Computed values

vdW-DF3-opt2 run on (010) monoclinic BiYO4 surface [C2/c], 5.5 Å slab finished: theoretical min. direct gap = 1.551 eV